Simulation summary

transition-state theory on optB88-vdW//r2SCAN+rVV10 gives the reaction Ru(C5H5)* + H2 → RuH(C5H5)* + H* (with that H on an atom that held the fragment) on methylated amorphous SiO2 (a model of SiOCH), with 2.8 Si-CH3 and 1.4 OH per nm², carrying the product of O-H* + RuCp2 → O-Ru(C5H5)* + CpH (lateral cell area 1.45 nm², under 10 Pa of gas) (remark: not checked against measurements; one patch of a glass that a learned potential made; the product can fall back, so it assumes a further step that takes 1 s; the slab may have a lower form) a log10 of the net turnover frequency in s⁻¹ at 150 °C, neglecting competing reactions of -17.9, a log10 of the net turnover frequency in s⁻¹ at 250 °C, neglecting competing reactions of -16.4, a log10 of the net turnover frequency in s⁻¹ at 350 °C, neglecting competing reactions of -15.4 and a log10 of the net turnover frequency in s⁻¹ at 450 °C, neglecting competing reactions of -14.7.
transition-state theory on r2SCAN+rVV10 gives the reaction O-H* + AlMe2(OiPr) → O-AlMe(OiPr)* + CH4 (AlMe2(OiPr) = isopropoxodimethylaluminium) at a full inhibitor layer of acetylacetone (enol) (bound by Hacac + OH* → C5H7O2* + H2O; 3.6 per nm²) on non-crystalline Al2O3 with 7.2 surface OH groups per square nanometer (lateral cell area 1.11 nm², under 10 Pa of gas) (remark: not checked against measurements; one patch of a glass that a learned potential made; the slab has a lower form; with estimated vibrations) a log10 of the net turnover frequency in s⁻¹ at 150 °C, neglecting competing reactions of -6.7, a log10 of the net turnover frequency in s⁻¹ at 250 °C, neglecting competing reactions of -4.9 and a log10 of the net turnover frequency in s⁻¹ at 350 °C, neglecting competing reactions of -4.8.
transition-state theory on optB88-vdW//r2SCAN+rVV10 predicts that the reaction [C4H9S]* + Mo(cht)(CO)3 → [C4H9S]Mo(cht)(CO)2* + CO (Mo(cht)(CO)3 = tricarbonyl(cycloheptatriene)molybdenum) at a full inhibitor layer of butanethiol (bound by BuSH → C4H9S* + ½ H2; 5.6 per nm²), less one molecule per cell, on bare TiN(100) (1.78 nm² cell, gas at 10 Pa) (remark: not checked against measurements; a higher saddle may lie on the way; a spectator ligand has slipped on or left its metal; from a constrained structure, not a true saddle; the reference layer relaxed to a lower form; the true top may be higher; with estimated vibrations) has a log10 of the net turnover frequency in s⁻¹ at 150 °C, neglecting competing reactions of -31.2, a log10 of the net turnover frequency in s⁻¹ at 250 °C, neglecting competing reactions of -25.9 and a log10 of the net turnover frequency in s⁻¹ at 350 °C, neglecting competing reactions of -22.2.
transition-state theory on optB88-vdW//r2SCAN+rVV10 gives the reaction MoOCl4 → MoOCl3* + Cl* at a full inhibitor layer of ethanol (bound by EtOH → C2H5O* + ½ H2; 5.9 per nm²), less one molecule per cell, on bare Mo(110) (1.54 nm² cell, gas at 10 Pa) (remark: not checked against measurements; an upper limit; other bonds change too; the adsorbed precursor is ionized, so this holds only at about one per cell; the inhibitors move aside, over an unknown barrier; the reference layer relaxed to a lower form; with estimated vibrations) a log10 of the net turnover frequency in s⁻¹ at 250 °C, neglecting competing reactions of 4.2, a log10 of the net turnover frequency in s⁻¹ at 400 °C, neglecting competing reactions of 4.1 and a log10 of the net turnover frequency in s⁻¹ at 550 °C, neglecting competing reactions of 4.1.
transition-state theory on r2SCAN+rVV10 predicts that the reaction Si-H* + Ru(EtCp)2 → Si-Ru(EtCp)* + EtCpH (Ru(EtCp)2 = bis(ethylcyclopentadienyl)ruthenium) at a full inhibitor layer of butylphosphonic acid (bound by BuPO3H2 + H* → PC4H10O3* + H2; 5.1 per nm²), less one molecule per cell, on silicon (100) surface, 2×1 dimer reconstruction, with one hydrogen atom on each dimer atom (lateral cell area 1.18 nm², under 10 Pa of gas) (remark: not checked against measurements; a structure isn't fully relaxed; a surface atom is drawn up, over an unknown barrier; from a constrained structure, not a true saddle; its electronic state is in doubt; other bonds change too; the final products' energy is unknown; with estimated vibrations) has a log10 of the net turnover frequency in s⁻¹ at 150 °C, neglecting competing reactions of -76.8, a log10 of the net turnover frequency in s⁻¹ at 250 °C, neglecting competing reactions of -62.8 and a log10 of the net turnover frequency in s⁻¹ at 350 °C, neglecting competing reactions of -53.2.
transition-state theory on optB88-vdW//r2SCAN+rVV10 gives the reaction O-H* + HfCl4 → O-HfCl3* + HCl at a full inhibitor layer of (dimethylamino)trimethylsilane (bound by SiMe3(NMe2) + H* → SiC3H9* + C2H7N; 2.7 per nm²) on amorphous MoO3 surface bearing 4.1 OH groups per square nanometer, a model of the native oxide on Mo metal (lateral cell area 1.46 nm², under 10 Pa of gas) (remark: not checked against measurements; a surface atom is drawn up, over an unknown barrier; from a constrained structure, not a true saddle; one patch of a glass that a learned potential made; the products lie above the transition state; with estimated vibrations) a log10 of the net turnover frequency in s⁻¹ at 150 °C, neglecting competing reactions of 1.2, a log10 of the net turnover frequency in s⁻¹ at 250 °C, neglecting competing reactions of 1.5 and a log10 of the net turnover frequency in s⁻¹ at 350 °C, neglecting competing reactions of 1.7.
transition-state theory on optB88-vdW//r2SCAN+rVV10 gives the reaction Ru(chd)(CO)3 → C9H7O3Ru* + H* (by C-H scission; Ru(chd)(CO)3 = tricarbonyl(1,3-cyclohexadiene)ruthenium) at a full inhibitor layer of acetic acid (bound by AcOH → C2H3O2* + ½ H2; 7.6 per nm²) on clean Ru(0001) (lateral cell area 1.57 nm², under 10 Pa of gas) (remark: not checked against measurements; a surface atom is drawn up, over an unknown barrier; from a constrained structure, not a true saddle; the final products' energy is unknown; the inhibitors move aside, over an unknown barrier; with estimated vibrations) a log10 of the net turnover frequency in s⁻¹ at 150 °C, neglecting competing reactions of -64.3, a log10 of the net turnover frequency in s⁻¹ at 250 °C, neglecting competing reactions of -52.7 and a log10 of the net turnover frequency in s⁻¹ at 350 °C, neglecting competing reactions of -44.9.
transition-state theory on ωB97M-V//r2SCAN+rVV10 predicts that the reaction O-H* + HfI4 → O-HfI3* + HI at a full inhibitor layer of ethanol (bound by EtOH + OH* → C2H5O* + H2O; 5.9 per nm²), less one molecule per cell, on non-crystalline HfO2 with 6.7 surface OH groups per square nanometer (lateral cell area 1.19 nm², under 10 Pa of gas) (remark: not checked against measurements; a lower path may exist; an unconfirmed saddle; one patch of a glass that a learned potential made; with estimated vibrations) has a log10 of the net turnover frequency in s⁻¹ at 150 °C, neglecting competing reactions of -7.2, a log10 of the net turnover frequency in s⁻¹ at 250 °C, neglecting competing reactions of -6.2 and a log10 of the net turnover frequency in s⁻¹ at 350 °C, neglecting competing reactions of -5.6.